Crystal; Space group; Method; Result
NbAsO5; P4/nmm; PBE; "G_Hill 45.16 GPa; E_Hill 113.6 GPa; elastic modulus C11 227.0 GPa; elastic modulus C12 54.40 GPa; elastic modulus C13 47.78 GPa; elastic modulus C33 69.17 GPa"
AuIn₄; C2/m, No. 12; PET-OMat-S (machine-learned potential); "G_Hill 7.40 GPa; E_Hill 20.79 GPa; Poisson's ratio (Voigt–Reuss–Hill average) 0.405; polycrystalline P-wave velocity 2.361 km/s; S-wave velocity of the polycrystalline material 0.944 km/s; θD^el 107.1 K"
Co2Cu; P-3m1; MACE-MPA-0 (machine-learned potential); "G_Hill 87.34 GPa; E_Hill 224.9 GPa; elastic modulus C11 323.9 GPa; elastic modulus C12 129.1 GPa; elastic modulus C13 86.01 GPa; elastic modulus C33 338.5 GPa"
In₄Ga₂P₃As₃; P3m1, No. 156; PET-MAD-S 1.6+D3(BJ) (machine-learned potential); "G_Hill 31.63 GPa; E_Hill 81.63 GPa; elastic modulus C11 110.7 GPa; elastic modulus C12 43.58 GPa; elastic modulus C13 36.24 GPa; elastic modulus C33 131.0 GPa"